Task: estimate the optB88-vdW result for HfRu3AlN3 (space group P-6m2).
Answer: enthalpy of formation -0.45 eV per atom

Task: estimate the DFT-PBEsol result for tetragonal Pb₂NbSnO₆ (space group I4/m, tetragonal).
Answer: enthalpy of formation -1.76 eV per atom

Task: estimate the DFT (LDA) result for tetragonal BaAl₂TiO₆ (space group P4/mmm, tetragonal) (remark: doubtful: it includes the strain energy of another functional's geometry).
Answer: enthalpy of formation -3.04 eV per atom

Q: What does rev-vdW-DF2 give for rhombohedral HfNbCN (space group R3m, rhombohedral) (remark: doubtful: it includes the strain energy of another functional's geometry)?
A: The enthalpy of formation is -1.23 eV per atom.

Q: What does DFT (LDA) give for cubic YIn₃N₄ (space group Pm-3m, cubic) (remark: doubtful)?
A: The enthalpy of formation is -0.47 eV per atom.

Task: estimate the MACE-MPA-0 (machine-learned potential) result for Cd2SbTaAs4 (space group Pmm2).
Answer: enthalpy of formation 0.04 eV per atom

Task: estimate the DFT-PBE result for rhombohedral LaYSc₂O₆ (space group R32, rhombohedral).
Answer: enthalpy of formation -3.44 eV per atom

Q: What does DFT-PBE give for NaLiV2O4 (space group P-3m1)?
A: The enthalpy of formation is -2.26 eV per atom.

Task: estimate the DFT-r2SCAN result for monoclinic Sr₃Ir₂O₇ (space group C2/m, monoclinic) (remark: doubtful: it includes the strain energy of another functional's geometry).
Answer: enthalpy of formation -1.99 eV per atom

Q: What does PBE+D3(BJ) give for InGaAlSb3 (space group P3m1) (remark: doubtful: it includes the strain energy of another functional's geometry)?
A: The enthalpy of formation is -0.07 eV per atom.

Task: estimate the rev-vdW-DF2 result for monoclinic ordered WSe₀.₅Te₁.₅ (space group Pm, monoclinic).
Answer: enthalpy of formation -0.17 eV per atom

Q: What does rev-vdW-DF2 give for orthorhombic SrPt₃O₆ (space group Cmmm, orthorhombic) (remark: doubtful: it includes the strain energy of another functional's geometry)?
A: The enthalpy of formation is -1.18 eV per atom.

Q: What does DFT-PBE give for Ho2Co3Zn12Si2 (space group R-3m)?
A: The enthalpy of formation is -0.25 eV per atom.

Task: estimate the PBE+D3(BJ) result for NbReS3Se (space group P3m1).
Answer: enthalpy of formation -0.70 eV per atom

Task: estimate the rev-vdW-DF2 result for rhombohedral PbBi₂S₂Te₂ (space group R3m, rhombohedral).
Answer: enthalpy of formation -0.12 eV per atom

Task: estimate the DFT-PBE result for tetragonal Pb₃ZrTi₂O₉ (space group P4/mmm, tetragonal) (remark: doubtful: it includes the strain energy of another functional's geometry).
Answer: enthalpy of formation -2.30 eV per atom